DFT results

* amorphous SiO2 with 4.1 OH per nm², band of the bend of OH bonded to Si (mixed with the motion of the slab's own bonds; Si-O stretch of OH bonded to Si; the 2nd highest in wavenumber of 3 such; one mode per cell) at the reacting site before the step O-H* + Hf(NEtMe)4 → O-Hf(NEtMe)3* + HNEtMe, 1.5 nm² cell: GGA-PBEsol (remark: not checked against measurements; one small patch, and a learned potential made the glass; less sure, as it couples to atoms that were held; rough, from few k-points) infrared intensity (per cell, summed over both in-plane directions) 190 km/mol
* bare molybdenum (110) substrate, band of the Mo-C stretch of C bonded to three Mo, O and W (the lower in wavenumber of 2 such; one mode per cell) at the reacting site after the step W(CO)6 → W(CO)5* + CO*, simulation cell of 1.1 nm²: rev-vdW-DF2 (remark: not checked against measurements; the product may have lower forms) infrared intensity (per cell, field normal to the surface) 0.1 km/mol
* β-Si₃N₄(0001) functionalized with NH₂ at 6.0/nm² and NH at 6.0/nm², band of the Si-N stretch of NH2 bonded to Hf and Si (the higher in wavenumber of 2 such; one mode per cell) at the reacting site after the step N-H* + N-Hf(NH2)3* → (N)2Hf(NH2)2* + NH3 (earlier: HfCl4 binds at N-H and loses Cl as HCl, then NH3 replaces the grafted group's Cl with NH2, releasing HCl (three times)), simulation cell of 1.5 nm²: r²SCAN+rVV10 (remark: not checked against measurements; the product may have lower forms) infrared intensity (per cell, field normal to the surface) 24 km/mol
* Si(001)-(2×1) slab with the remaining surface sites passivated by hydrogen, band of the Si-Cl stretch of Cl bonded to Si (one mode per cell) at the reacting site before the step Cl* + H* → HCl(g) (with one atom from each of two neighbouring top atoms that aren't dimerised (SiH-Cl and SiH-H); each site atom also has an outer H), simulation cell of 2.4 nm²: GGA-PBEsol (remark: not checked against measurements) infrared intensity (per cell, field normal to the surface) 22 km/mol
* hydroxylated monoclinic HfO2(001), with 7.6 bridging OH per nm², band of the bend of OH bonded to two Hf (mixed with the bend of OH bonded to three Hf; the 4th highest in wavenumber of 4 such; one mode per cell) at the reacting site after the step O-H* + HfCl4 → O-HfCl3* + HCl, 1.1 nm² cell: r²SCAN+rVV10 (remark: not checked against measurements; the product may have lower forms; less sure, as it couples to atoms that were held) infrared intensity (per cell, field normal to the surface) 5.1 km/mol
* bare iridium (111) substrate, band of the antisymmetric Ru-C stretch of CH bonded to two C and Ru (mixed with the skeletal bend at CH bonded to two C and Ru; 2 modes per cell) at the reacting site after the step RuCp2 → Ru(C5H5)* + C5H5*, simulation cell of 1.0 nm²: r²SCAN+rVV10 (remark: not checked against measurements; the product may have lower forms) infrared intensity (per cell, field normal to the surface) 0.0 km/mol
* clean AlAs(110) slab, band of the C-C stretch of CH3 bonded to C (the lower in wavenumber of 2 such; one mode per cell) at the reacting site after the step AsH2C(CH3)3(g) → AsHC(CH3)3* + H* (at two bonded surface atoms (bare Al and bare As)), simulation cell of 1.4 nm²: GGA-PBEsol (remark: not checked against measurements; the product may have lower forms; rough, from few k-points) infrared intensity (per cell, summed over both in-plane directions) 0.0 km/mol
* Ge(001)-(2×1) slab with the remaining surface sites passivated by hydrogen, band of the antisymmetric stretch of H bonded to B and Ge (mixed with the symmetric stretch of H bonded to B and Ge; one mode per cell) at the reacting site after the step B2H6(g) → BH3* + BH3(g) (at the two atoms of one dimer (bare Ge and bare Ge)), simulation cell of 2.6 nm²: r²SCAN+rVV10 (remark: not checked against measurements; the product may have lower forms) infrared intensity (per cell, field normal to the surface) 15 km/mol
* amorphous InGaZnO4 with 6.9 OH per nm², band of the Ga-O stretch of OH bonded to Ga and Ti (one mode per cell) at the reacting site after the step O-H* + TiCl4 → O-TiCl3* + HCl, 1.2 nm² cell: GGA-PBEsol (remark: not checked against measurements; one small patch, and a learned potential made the glass; the product may have lower forms; rough, from few k-points) infrared intensity (per cell, summed over both in-plane directions) 140 km/mol
* bare Ru(0001), band of the W-Cl stretch of Cl bonded to W (one mode per cell) at the reacting site before the step WCl4* → WCl3* + Cl* (earlier: WCl5 dissociates at its bond to Cl), 1.0 nm² cell: rev-vdW-DF2 (remark: not checked against measurements; other bonds also changed, which the equation doesn't show) infrared intensity (per cell, field normal to the surface) 25 km/mol
* OH/4H-SiC(0001) (1 ML, Si on-top sites), band of the Si-C stretch of CH3 bonded to Si (mixed with the rock of CH3 bonded to Si; 2 modes per cell) at the reacting site after the step O-H* + SiMe3(NMe2) → O-SiMe3* + HNMe2, simulation cell of 1.0 nm²: GGA-PBEsol (remark: not checked against measurements; an idealized termination; the product may have lower forms; rough, from few k-points) infrared intensity (per cell, summed over both in-plane directions) 2.5 km/mol
* bare rhodium (111) substrate, band of the C-H stretch of CH bonded to two C and Rh (the lower in wavenumber of 2 such; one mode per cell) at the reacting site after the step RuCp2 → Ru(C5H5)* + C5H5*, simulation cell of 1.0 nm²: GGA-PBEsol (remark: not checked against measurements; the product may have lower forms) infrared intensity (per cell, field normal to the surface) 0.1 km/mol
* AlN(0001) with a full mixed monolayer on the first-layer Al atoms (75% NH₂, 25% NH₃), band of the wag of NH2 bonded to Al (mixed with the rock of NH2 bonded to Al; Al-N stretch of NH2 bonded to Al; the highest in wavenumber of 4 such; one mode per cell), simulation cell of 1.0 nm²: rev-vdW-DF2 (remark: not checked against measurements; the slab has an unscreened polarization field) infrared intensity (per cell, field normal to the surface) 8.7 km/mol
* pristine wurtzite ZnO(101̄0) surface, band of the antisymmetric Hf-O stretch of O bonded to Hf and three Zn (mixed with the Zn-O stretch of O bonded to Hf and three Zn; one mode per cell) at the reacting site after the step HfCl4 → HfCl3* + Cl*, simulation cell of 1.3 nm²: GGA-PBEsol (remark: not checked against measurements; the product may have lower forms; less sure, as it couples to atoms that were held) infrared intensity (per cell, field normal to the surface) 0.3 km/mol
* hydroxylated α-Al₂O₃(0001) with a bridging OH density of 15.3 nm⁻², band of the O-H stretch of weakly hydrogen-bonded OH bonded to two Al (the higher in wavenumber of 2 such; one mode per cell) at the reacting site before the step O-SiMe3* + Al2Me6 → O-Al2Me5* + SiMe4 (earlier: SiMe3(NMe2) binds at O-H and loses NMe2 as HNMe2), simulation cell of 1.4 nm²: r²SCAN+rVV10 (remark: not checked against measurements) infrared intensity (per cell, field normal to the surface) 58 km/mol